First-principles data

Compound; System; Method; Remark; Calculated mean energy of the lowest minority-spin impurity band in the gap above the valence band edge [eV]; Calculated bottom of the lowest in-gap impurity band (minority spin) above the VBM [eV]; Calculated upper edge of the lowest minority-spin in-gap impurity band above the VBM [eV]; Degree of occupation of the lowest minority-spin impurity band in the forbidden gap [%]; PDOS weight on Te of the lowest minority-spin in-gap impurity state [%]; Share of the lowest minority-spin intragap impurity band carried by the host atoms adjacent to the Te dopant [%]
N-site-doped AlN (P63mc, [Te]/([Te]+[N]) = 6.25%, N_Te = 3.0×10²¹ cm⁻³); regularly spaced neutral dopants, constrained to the pristine r2SCAN cell, no SO coupling; DFT-r2SCAN; "not checked against measurements; the structure may be peculiar to so small a cell"; 0.28; -0.06; 1.37; 100; 43; 8